Calculated properties

Within r2SCAN+U, WFeBa2O6 (Immm, No. 71) is found to have a formation energy of -2.7 eV/atom. CoGdC (P42/mmc, No. 131) was studied in DFT-r2SCAN, where its formation energy equals -0.3 eV/atom. A S_O center in In3PO4 (P63, No. 173) (Wyckoff site 2b, x = 1/3, y = 2/3, z = 0.19) was studied in r2SCAN with HSE06 band edges (remark: further charges may be stable), where its zero phonon line (hole capture at charge -2) equals 1.02 eV, its relaxation energy (hole capture at charge -2) equals 0.28 eV, its mean phonon energy (hole capture at charge -2) equals 18 meV, its classical barrier to nonradiative capture (hole capture at charge -2) equals 0.48 eV, its emission peak if radiative (hole capture at charge -2) equals 0.74 eV and its emission width at 300 K (hole capture at charge -2) equals 0.29 eV. VNaSi2O6(100) (C2/c, No. 15) (half a layer of NaV termination above O, from the bulk band edges) was studied in DFT-HSE06, where its ionization potential equals 4.4 eV.